When a (010) slab of TiNiCu2 (P2_1/m) (3.8 Å film) is calculated with DFT-HSE06, the work function is 4.25 eV.

When Zr2PtPd (Pmn2_1) is calculated with LAK, the density of states within about 0.4 eV of the Fermi level is 0.709 states/eV per atom.